compound & system & functional & remark & result \\
\hline
fcc Rh(100) slab with one O adsorbate atom per surface supercell & A = 116 Å² per surface cell & LAK + Boltzmann transport & the same calculation in r2SCAN missed its lab check & surface diffuseness 1 − p (0 = fully specular) 0.603; resistivity increase due to surface scattering times film thickness, per surface, for thick films 3.98 μΩ cm nm; effective diffuse-scattering area per defect 18.9 Å²; resistivity-thickness product increment from surface defects, per unit areal density (1 nm⁻²), referenced to the clean surface 1.25 μΩ cm nm \\
Mo/Si-terminated A15 Mo3Si(100) with a flat, clean surface & primitive surface cell & LAK + Boltzmann transport & the same calculation in r2SCAN missed its lab check on pure metals & surface diffuseness 1 − p (0 = fully specular) 0.104; current-direction-averaged slope of film resistivity versus inverse thickness per surface, thick-film limit 2.10 μΩ cm nm; Δρ·t per surface in the large-thickness limit (current along the higher-conductivity of two perpendicular in-plane axes) 2.05 μΩ cm nm; per-surface coefficient of the 1/d term in the resistivity of a thick film of thickness d, along the more resistive of two perpendicular in-plane axes 2.14 μΩ cm nm; surface diffuseness 1 − p of the unrelaxed structure (0 = fully specular) 0.120; Δρ·d per surface, thick-film limit, p = 0 20.15 μΩ cm nm \\
bcc Mo(110) surface with one H adatom per surface cell & A = 112 Å² per surface cell & LAK + Boltzmann transport & the same calculation in r2SCAN missed its lab check & surface diffuseness 1 − p (0 = fully specular) 0.177; current-direction-averaged slope of film resistivity versus inverse thickness per surface, thick-film limit 1.93 μΩ cm nm; (ρ_film − ρ_0)·t/2 for a thick film with two identical surfaces, j ∥ [001] 2.33 μΩ cm nm; (ρ_film − ρ_0)·t/2 for a thick film with two identical surfaces, j ∥ [11̄0] 1.54 μΩ cm nm; effective diffuse-scattering area per defect 9.4 Å²; resistivity-thickness product increment from surface defects, per unit areal density (1 nm⁻²), referenced to the clean surface 1.03 μΩ cm nm \\
Si-terminated C11b-MoSi₂(112) surface, atomically flat and clean & cleaved so that the top layer lies 0.67 Å above the next layer, (Si), 1×1 cell & PBEsol + Boltzmann transport & the same calculation in r2SCAN missed its lab check on pure metals & surface diffuseness 1 − p (0 = fully specular) 0.763; current-direction-averaged slope of film resistivity versus inverse thickness per surface, thick-film limit 84.72 μΩ cm nm; (ρ_film − ρ_0)·t/2 for a thick film with two identical surfaces, j ∥ [111̄] 147.48 μΩ cm nm; (ρ_film − ρ_0)·t/2 for a thick film with two identical surfaces, j ∥ [11̄0] 22.88 μΩ cm nm; surface diffuseness 1 − p of the unrelaxed structure (0 = fully specular) 0.764; Δρ·d per surface, thick-film limit, p = 0 111.00 μΩ cm nm \\
pristine (010) surface of MnP-type RhSi & A = 142 Å² per surface cell & LAK + Boltzmann transport & the same calculation in r2SCAN missed its lab check on pure metals & surface diffuseness 1 − p (0 = fully specular) 0.698; current-direction-averaged slope of film resistivity versus inverse thickness per surface, thick-film limit 141.46 μΩ cm nm; (ρ_film − ρ_0)·t/2 for a thick film with two identical surfaces, j ∥ [100] 232.38 μΩ cm nm; (ρ_film − ρ_0)·t/2 for a thick film with two identical surfaces, j ∥ [001] 50.42 μΩ cm nm; surface diffuseness 1 − p of the unrelaxed structure (0 = fully specular) 0.765; Δρ·d per surface, thick-film limit, p = 0 202.76 μΩ cm nm \\
thin melt-quenched Si₃N₄ film on fcc Ir(111) & layer with 48 atoms nm⁻², mean of 2 structures, cell cross-section 102 Å² & PBEsol+SOC + Boltzmann transport & the same calculation in r2SCAN missed its lab check; a learned potential made the layer & surface diffuseness 1 − p (0 = fully specular) 0.818; resistivity increase due to surface scattering times film thickness, per surface, for thick films 5.10 μΩ cm nm \\
H-adsorbed IrAl(110) surface in the CsCl structure, 1 H atom per cell & A = 101 Å² per surface cell & PBEsol + Boltzmann transport & the same calculation in r2SCAN missed its lab check on pure metals; a wider cell would probably scatter more & surface diffuseness 1 − p (0 = fully specular) 0.299; current-direction-averaged slope of film resistivity versus inverse thickness per surface, thick-film limit 12.20 μΩ cm nm; (ρ_film − ρ_0)·t/2 for a thick film with two identical surfaces, j ∥ [001] 6.13 μΩ cm nm; (ρ_film − ρ_0)·t/2 for a thick film with two identical surfaces, j ∥ [11̄0] 18.08 μΩ cm nm; effective diffuse-scattering area per defect 6.7 Å²; resistivity-thickness product increment from surface defects, per unit areal density (1 nm⁻²), referenced to the clean surface 2.74 μΩ cm nm \\
fcc Cu(111) with one substitutional Al atom per cell in its top layer & A = 89 Å² per surface cell & PBEsol + Boltzmann transport & the same calculation in r2SCAN missed its lab check & surface diffuseness 1 − p (0 = fully specular) 0.309; resistivity increase due to surface scattering times film thickness, per surface, for thick films 3.57 μΩ cm nm; effective diffuse-scattering area per defect 9.6 Å²; resistivity-thickness product increment from surface defects, per unit areal density (1 nm⁻²), referenced to the clean surface 1.11 μΩ cm nm \\
Al-terminated θ-CuAl2(110) with 4.3 O atoms per nm², deposited at random and annealed & mean of 2 samples, cut with its top layer 1.35 Å above the next (Al) layer, termination variant 1, 163 Å² surface cell & PBEsol + Boltzmann transport & the same calculation in r2SCAN missed its lab check on pure metals & surface diffuseness 1 − p (0 = fully specular) 0.854; current-direction-averaged slope of film resistivity versus inverse thickness per surface, thick-film limit 10.67 μΩ cm nm; (ρ_film − ρ_0)·t/2 for a thick film with two identical surfaces, j ∥ [001] 9.85 μΩ cm nm; (ρ_film − ρ_0)·t/2 for a thick film with two identical surfaces, j ∥ [11̄0] 11.48 μΩ cm nm \\
bcc W(100) roughened by a compact island of about half a monolayer of its own atoms & 161 Å² surface cell & PBEsol+SOC + Boltzmann transport & the same calculation in r2SCAN missed its lab check; the bare face reconstructs in this cell & surface diffuseness 1 − p (0 = fully specular) 0.754; resistivity increase due to surface scattering times film thickness, per surface, for thick films 15.24 μΩ cm nm \\
Si-terminated C11b-WSi₂(101) surface, atomically flat and clean & cleaved so that the top layer lies 0.98 Å above the next layer, (Si), 1×1 cell & LAK + Boltzmann transport & the same calculation in r2SCAN missed its lab check on pure metals & surface diffuseness 1 − p (0 = fully specular) 0.464; current-direction-averaged slope of film resistivity versus inverse thickness per surface, thick-film limit 48.72 μΩ cm nm; (ρ_film − ρ_0)·t/2 for a thick film with two identical surfaces, j ∥ [010] 4.51 μΩ cm nm; (ρ_film − ρ_0)·t/2 for a thick film with two identical surfaces, j ∥ [101̄] 92.34 μΩ cm nm; surface diffuseness 1 − p of the unrelaxed structure (0 = fully specular) 0.462; Δρ·d per surface, thick-film limit, p = 0 105.01 μΩ cm nm \\
thin melt-quenched SiOCH film on fcc Ir(100) & layer with 47 atoms nm⁻², mean of 2 structures, cell cross-section 118 Å² & LAK + Boltzmann transport & the same calculation in r2SCAN missed its lab check; a learned potential made the layer & surface diffuseness 1 − p (0 = fully specular) 0.617; resistivity increase due to surface scattering times film thickness, per surface, for thick films 4.63 μΩ cm nm \\
hcp Ru(101̄1) surface with a single N adatom per surface supercell & termination with d₁₂ = 0.34 Å as cut, surface area per cell 105 Å² & r²SCAN + Boltzmann transport & this method missed its lab check & surface diffuseness 1 − p (0 = fully specular) 0.675; current-direction-averaged slope of film resistivity versus inverse thickness per surface, thick-film limit 6.09 μΩ cm nm; (ρ_film − ρ_0)·t/2 for a thick film with two identical surfaces, j ∥ [12̄10] 5.60 μΩ cm nm; (ρ_film − ρ_0)·t/2 for a thick film with two identical surfaces, j ∥ [101̄2̄] 6.58 μΩ cm nm; effective diffuse-scattering area per defect 16.1 Å²; resistivity-thickness product increment from surface defects, per unit areal density (1 nm⁻²), referenced to the clean surface 1.45 μΩ cm nm \\
(100) surface of CsCl-type RuAl with one Cl atom per periodic cell adsorbed on its terminating Al plane & A = 142 Å² per surface cell & r²SCAN + Boltzmann transport & this method missed its lab check on pure metals; a wider cell would probably scatter more & surface diffuseness 1 − p (0 = fully specular) 0.022; resistivity increase due to surface scattering times film thickness, per surface, for thick films 0.18 μΩ cm nm; effective diffuse-scattering area per defect 1.1 Å²; resistivity-thickness product increment from surface defects, per unit areal density (1 nm⁻²), referenced to the clean surface 0.10 μΩ cm nm \\
Al-terminated L12 Al3Sc(100) with 15.7 O atoms per nm², deposited at random and annealed & mean over 2 configurations, 134 Å² surface unit cell & r²SCAN + Boltzmann transport & this method missed its lab check on pure metals & surface diffuseness 1 − p (0 = fully specular) 0.594; resistivity increase due to surface scattering times film thickness, per surface, for thick films 15.93 μΩ cm nm \\
Al-terminated CsCl-type NiAl(100) with 3.8 Cl atoms per nm², deposited at random and annealed & mean over 2 configurations, 131 Å² surface unit cell & r²SCAN + Boltzmann transport & this method missed its lab check on pure metals & surface diffuseness 1 − p (0 = fully specular) 0.291; resistivity increase due to surface scattering times film thickness, per surface, for thick films 3.31 μΩ cm nm \\
(001) surface of MnP-type NiSi with one F atom per periodic cell adsorbed on its terminating Si plane & cut leaving the top layer 0.59 Å over a (Ni) layer, lateral cell area 103 Å² & PBEsol + Boltzmann transport & the same calculation in r2SCAN missed its lab check on pure metals; the bare face reconstructs in this cell & surface diffuseness 1 − p (0 = fully specular) 0.437; current-direction-averaged slope of film resistivity versus inverse thickness per surface, thick-film limit 7.58 μΩ cm nm; (ρ_film − ρ_0)·t/2 for a thick film with two identical surfaces, j ∥ [010] 8.88 μΩ cm nm; (ρ_film − ρ_0)·t/2 for a thick film with two identical surfaces, j ∥ [100] 6.31 μΩ cm nm; effective diffuse-scattering area per defect 1.6 Å²; resistivity-thickness product increment from surface defects, per unit areal density (1 nm⁻²), referenced to the clean surface 0.28 μΩ cm nm \\
bcc W(100) under a thin melt-quenched Ta layer & layer with 30 atoms nm⁻², mean of 2 structures, cell cross-section 161 Å² & LAK + Boltzmann transport & the same calculation in r2SCAN missed its lab check; a learned potential made the layer; the bare face reconstructs in this cell; so thin a layer can crystallize, which makes the result depend on the cell; the samples are probably one ordered structure & surface diffuseness 1 − p (0 = fully specular) 0.612; resistivity increase due to surface scattering times film thickness, per surface, for thick films 14.04 μΩ cm nm \\
S/NiSi₂(111), Si-terminated, CaF2-type substrate, one adsorbed S atom per cell & cut leaving the top layer 0.78 Å over a (Ni) layer, lateral cell area 151 Å² & r²SCAN + Boltzmann transport & this method missed its lab check on pure metals & surface diffuseness 1 − p (0 = fully specular) 0.518; resistivity increase due to surface scattering times film thickness, per surface, for thick films 15.71 μΩ cm nm; effective diffuse-scattering area per defect 3.5 Å²; resistivity-thickness product increment from surface defects, per unit areal density (1 nm⁻²), referenced to the clean surface 1.05 μΩ cm nm \\
Si-terminated C54 TiSi2(010) roughened by a half-monolayer strip of its own atoms between two straight steps & cut with its top layer 0.72 Å above the next (Ti) layer, steps about 12.8 Å apart, 122 Å² surface cell, with a the shortest axis and c the longest & PBEsol + Boltzmann transport & the same calculation in r2SCAN missed its lab check on pure metals; the bare face reconstructs in this cell & surface diffuseness 1 − p (0 = fully specular) 0.560; current-direction-averaged slope of film resistivity versus inverse thickness per surface, thick-film limit 10.86 μΩ cm nm; thick-film resistivity increase times thickness per surface for current along [100], parallel to the steps 6.04 μΩ cm nm; Δρ_⊥·t per surface in the large-thickness limit (current across the steps, along [001]) 15.88 μΩ cm nm \\
Os2Al3-type Ru2Al3(110) under a thin melt-quenched SiO2 layer & layer of 39 atoms per nm², mean of 2 samples, 155 Å² surface cell & r²SCAN + Boltzmann transport & this method missed its lab check on pure metals; a learned potential made the layer & surface diffuseness 1 − p (0 = fully specular) 0.826; current-direction-averaged slope of film resistivity versus inverse thickness per surface, thick-film limit 42.06 μΩ cm nm; (ρ_film − ρ_0)·t/2 for a thick film with two identical surfaces, j ∥ [11̄0] 27.15 μΩ cm nm; (ρ_film − ρ_0)·t/2 for a thick film with two identical surfaces, j ∥ [001] 56.97 μΩ cm nm \\
O-adsorbed RuSi(110) surface in the CsCl structure, 1 O atom per cell & A = 96 Å² per surface cell & PBEsol + Boltzmann transport & the same calculation in r2SCAN missed its lab check on pure metals; a wider cell would probably scatter more & surface diffuseness 1 − p (0 = fully specular) 0.358; current-direction-averaged slope of film resistivity versus inverse thickness per surface, thick-film limit 11.12 μΩ cm nm; (ρ_film − ρ_0)·t/2 for a thick film with two identical surfaces, j ∥ [001] 5.44 μΩ cm nm; (ρ_film − ρ_0)·t/2 for a thick film with two identical surfaces, j ∥ [11̄0] 16.79 μΩ cm nm; effective diffuse-scattering area per defect 9.8 Å²; resistivity-thickness product increment from surface defects, per unit areal density (1 nm⁻²), referenced to the clean surface 3.03 μΩ cm nm \\
melt-quenched SiO₂ thin film on MnP-type PdSi(010) & layer with 39 atoms nm⁻², mean of 2 structures, cell cross-section 137 Å² & PBEsol + Boltzmann transport & the same calculation in r2SCAN missed its lab check on pure metals; a learned potential made the layer & surface diffuseness 1 − p (0 = fully specular) 0.931; current-direction-averaged slope of film resistivity versus inverse thickness per surface, thick-film limit 21.76 μΩ cm nm; (ρ_film − ρ_0)·t/2 for a thick film with two identical surfaces, j ∥ [100] 16.13 μΩ cm nm; (ρ_film − ρ_0)·t/2 for a thick film with two identical surfaces, j ∥ [001] 27.43 μΩ cm nm \\
fcc Rh(111) under a monolayer of hexagonal BN & 100 Å² surface cell & r²SCAN + Boltzmann transport & this method missed its lab check & surface diffuseness 1 − p (0 = fully specular) 0.645; resistivity increase due to surface scattering times film thickness, per surface, for thick films 3.35 μΩ cm nm \\
thin melt-quenched TiN film on fcc Ir(100) & layer with 44 atoms nm⁻², mean of 2 structures, cell cross-section 118 Å² & LAK + Boltzmann transport & the same calculation in r2SCAN missed its lab check; a learned potential made the layer; so thin a layer can crystallize, which makes the result depend on the cell & surface diffuseness 1 − p (0 = fully specular) 0.687; resistivity increase due to surface scattering times film thickness, per surface, for thick films 5.16 μΩ cm nm \\
Pmmn Cu3Al(100) with 7.6 O atoms per nm², deposited at random and annealed & mean of 2 samples, 92 Å² surface cell, with the a axis shorter than b & PBEsol + Boltzmann transport & the same calculation in r2SCAN missed its lab check on pure metals & surface diffuseness 1 − p (0 = fully specular) 0.688; current-direction-averaged slope of film resistivity versus inverse thickness per surface, thick-film limit 11.10 μΩ cm nm; (ρ_film − ρ_0)·t/2 for a thick film with two identical surfaces, j ∥ [001] 10.91 μΩ cm nm; (ρ_film − ρ_0)·t/2 for a thick film with two identical surfaces, j ∥ [010] 11.27 μΩ cm nm \\
silicon-terminated (101̄1) surface of C40 VSi₂, flat and clean & termination whose top layer sits 0.52 Å above the next (Si/V) layer, primitive surface unit cell & r²SCAN + Boltzmann transport & this method missed its lab check on pure metals & surface diffuseness 1 − p (0 = fully specular) 0.580; current-direction-averaged slope of film resistivity versus inverse thickness per surface, thick-film limit 20.63 μΩ cm nm; (ρ_film − ρ_0)·t/2 for a thick film with two identical surfaces, j ∥ [12̄10] 15.95 μΩ cm nm; (ρ_film − ρ_0)·t/2 for a thick film with two identical surfaces, j ∥ [101̄2̄] 25.35 μΩ cm nm; surface diffuseness 1 − p of the unrelaxed structure (0 = fully specular) 0.566; Δρ·d per surface, thick-film limit, p = 0 35.54 μΩ cm nm \\
Lu-terminated LuSi(010) surface, CrB structure type, atomically flat and clean & cleaved so that the top layer lies 0.63 Å above the next layer, (Si), 1×1 cell & PBEsol + Boltzmann transport & the same calculation in r2SCAN missed its lab check on pure metals & surface diffuseness 1 − p (0 = fully specular) 0.067; current-direction-averaged slope of film resistivity versus inverse thickness per surface, thick-film limit 2.60 μΩ cm nm; (ρ_film − ρ_0)·t/2 for a thick film with two identical surfaces, j ∥ [001] 1.27 μΩ cm nm; (ρ_film − ρ_0)·t/2 for a thick film with two identical surfaces, j ∥ [100] 3.94 μΩ cm nm; surface diffuseness 1 − p of the unrelaxed structure (0 = fully specular) 0.062; Δρ·d per surface, thick-film limit, p = 0 39.06 μΩ cm nm \\
fcc Ir(110) slab with one F adsorbate atom per surface supercell & A = 125 Å² per surface cell & LAK + Boltzmann transport & the same calculation in r2SCAN missed its lab check & surface diffuseness 1 − p (0 = fully specular) 0.553; current-direction-averaged slope of film resistivity versus inverse thickness per surface, thick-film limit 3.92 μΩ cm nm; (ρ_film − ρ_0)·t/2 for a thick film with two identical surfaces, j ∥ [11̄0] 2.81 μΩ cm nm; (ρ_film − ρ_0)·t/2 for a thick film with two identical surfaces, j ∥ [001] 5.02 μΩ cm nm; effective diffuse-scattering area per defect 8.7 Å²; resistivity-thickness product increment from surface defects, per unit areal density (1 nm⁻²), referenced to the clean surface 0.61 μΩ cm nm \\
bcc Mo(111) under a thin melt-quenched SiO2 layer & layer of 39 atoms per nm², mean of 2 samples, 155 Å² surface cell & LAK + Boltzmann transport & the same calculation in r2SCAN missed its lab check; a learned potential made the layer & surface diffuseness 1 − p (0 = fully specular) 0.873; resistivity increase due to surface scattering times film thickness, per surface, for thick films 10.38 μΩ cm nm \\
Pnma Rh2Si(010) with 7.5 O atoms per nm², deposited at random and annealed & mean of 2 samples, 80 Å² surface cell & LAK + Boltzmann transport & the same calculation in r2SCAN missed its lab check on pure metals; a wider cell would probably scatter more & surface diffuseness 1 − p (0 = fully specular) 0.662; current-direction-averaged slope of film resistivity versus inverse thickness per surface, thick-film limit 15.87 μΩ cm nm; (ρ_film − ρ_0)·t/2 for a thick film with two identical surfaces, j ∥ [100] 21.26 μΩ cm nm; (ρ_film − ρ_0)·t/2 for a thick film with two identical surfaces, j ∥ [001] 10.47 μΩ cm nm \\
I4/mmm Pt2Si(112) under a thin melt-quenched TiN layer & layer with 44 atoms nm⁻², mean of 2 structures, cell cross-section 137 Å² & LAK + Boltzmann transport & the same calculation in r2SCAN missed its lab check on pure metals; a learned potential made the layer; so thin a layer can crystallize, which makes the result depend on the cell & surface diffuseness 1 − p (0 = fully specular) 0.954; current-direction-averaged slope of film resistivity versus inverse thickness per surface, thick-film limit 28.57 μΩ cm nm; (ρ_film − ρ_0)·t/2 for a thick film with two identical surfaces, j ∥ [111̄] 25.99 μΩ cm nm; (ρ_film − ρ_0)·t/2 for a thick film with two identical surfaces, j ∥ [11̄0] 31.10 μΩ cm nm \\